Computed values

Formula & Space group & System & Functional & Remark & Result \\
\hline
ZrSe₂ & P2₁/c & - & GFN1-xTB (tight binding) & - & maximum zone-centre vibrational frequency of the computational cell 235.6 cm-1 \\
rock-salt SnSe & Fm3̄m & gallium atom occupying a tin lattice site, site fraction 1/16 & PBE & doubtful: it includes the strain energy of another functional's geometry & energy of substitution 0.27 eV \\
RbNaHI & P4mm & (110) face, 9.2 Å thick film & AM05 & - & calculated smallest direct gap 3.591 eV \\
SeS & P2 & - & LDA & doubtful: the cell and its end members may not have kept one structure & ΔH_mix from the P3121 end members Se and S 36.17 meV atom⁻¹ \\
Ta₅NbC₆ & P2/m & - & PET-OMat-S (machine-learned potential) & - & bulk modulus K 312 GPa \\
Sn₂Si₄C₅Ge & P3m1 & - & SCAN & - & average DOS within approximately ±0.4 eV of the Fermi level 0.115 states/eV per atom \\
SiGe & Pmma & (001) face, hydrogen-terminated film, 5.6 Å thick & PBE & - & film thickness t between the outermost non-hydrogen atom centers 4.069 Å; minimum interatomic distance excluding H atoms 2.387 Å \\
V2MnCo & P4/mmm & (110) surface, 8.1 Å film & PBEsol & - & average DOS within approximately ±0.2 eV of the Fermi level 0.917 states/eV per atom; spin polarization P close to the Fermi level 24.16 %; maximum local spin moment 0.834 μB \\
LiGaSSe & P3m1 & - & PBE & - & bulk modulus K 52 GPa \\
Al5GaN6 & C2/m & - & mBJ & - & calculated band-gap energy 4.86 eV \\
Pt₂CuAl & P4/mmm & - & optB88-vdW & - & average DOS within approximately ±0.4 eV of the Fermi level 0.206 states/eV per atom \\
Sn₄As₃ & R3̄m & - & PBEsol & - & average DOS within approximately ±0.4 eV of the Fermi level 0.345 states/eV per atom \\
Pt₃CuAl₈ & Cmmm & - & PBEsol & - & average DOS within approximately ±0.4 eV of the Fermi level 0.367 states/eV per atom \\
Li₂Mg & I4/mmm & - & LDA & doubtful: the cell and its end members may not have kept one structure & ΔH_mix from the P63/mmc end members Mg and Li -51.02 meV atom⁻¹ \\
Hf₃Si₃N₈ & C2 & - & PET-MAD-S 1.6 (machine-learned potential) & - & maximum zone-centre vibrational frequency of the computational cell 945.5 cm-1 \\
MgCdZn₆O₈ & Cm & - & HSE06@PBE & - & calculated band-gap energy 2.55 eV \\
MgHg₂ & I4/mmm & (100) face, 9.5 Å thick film & PBE & doubtful: it includes the strain energy of another functional's geometry & surface energy 0.45 J/m^2 \\
CoNi₂Si₆ & Immm & neutral carbon interstitial, 36-site supercell, all Δμ = 0 relative to the elemental phases & PET-OMat-S (machine-learned potential) & - & formation energy E_f 3.58 eV \\
AgCuIn₄ & I422 & (100) face, 13.5 Å thick film & PBE+D3(BJ) & - & work function 3.97 eV \\
W₂SSeTe₂ & P3m1 & bismuth atom occupying a tellurium lattice site (site 2 of 2), site fraction 1/8 & PET-OMat-S (machine-learned potential) & doubtful: it includes the strain energy of another functional's geometry & energy of substitution 1.17 eV \\
LuAgSe2 & P212121 & (001) surface, 6.7 Å film & r2SCAN & - & ionization potential (IP) 6.49 eV \\
WMoS3Se & P3m1 & neutral S-on-Mo antisite, 24-atom cell & HSE06 & doubtful & net spin magnetization integrated over the cell 0.500 μB; maximum local spin moment 0.101 μB \\
Ba₂PdO₃ & Immm & (100) face, 3.9 Å thick film & r2SCAN & - & electron affinity 0.93 eV \\
TaC & P6₃mc & neutral vacant tantalum site (site 1 of 2), 32-site supercell, μ_Ta at the Ta-rich limit & revTPSS & doubtful: it includes the strain energy of another functional's geometry & formation energy E_f 4.17 eV \\